Simulation summary

We ran r²SCAN on Ho3InS6 [Pnnm] (remark: 4f levels left out) and found that its energy above hull is 14 meV/atom and its density is 6.33 g/cm³. We ran r²SCAN on scandium trialuminide (ScAl3) [R-3m] and found that its mean Bader charge (Sc) is 1.29 e and its mean Bader charge (Al) is -0.43 e.